Calculations on an O atom (bonded to 2 In and 2 Ga; 2.54 Å from the defect) at an O vacancy (charge +2; the missing O was bonded to 1 In, 1 Ga and 1 Zn; nearest metals Ga at 2.3 Å, In at 2.5 Å, Zn at 2.7 Å, Ga at 2.7 Å and Ga at 3.2 Å) in am-InGaZnO4 with HSE06 on r2SCAN geometries (remark: such values missed their lab check; a learned potential made the glass) yield a C_Q(¹⁷O) of 4.47 MHz.